First-principles data

ZrRuSi (No. 9), V(Zr) (q = 0) defect (9-fold site), 36 atoms per supercell, pure elements as reference; AM05 (remark: doubtful: it includes the strain energy of another functional's geometry); ΔEf: 4.4 eV
Ti₂Pt₆Cu₃Ag (No. 8); r²SCAN; mean separation ⟨d⟩ between silver and its 12 closest neighbors: 2.761 Å; mean separation ⟨d⟩ between copper and its 12 closest neighbors: 2.732 Å
Ba₂Se₃ (010) surface (No. 2), 14.7 Å thin film; r2SCAN+SOC; valence band maximum below the vacuum level: 3.6 eV
Sr₂IrO₃, (100)-cut slab, thickness t ≈ 7 Å (ordered-cell indices); PBEsol; cell parameter a: 3.804 Å; cell parameter along the b axis: 12.84 Å; mean nearest-neighbour (NN) spacing: 2.112 Å; geometric thickness (center to center of the outermost atoms): 5.302 Å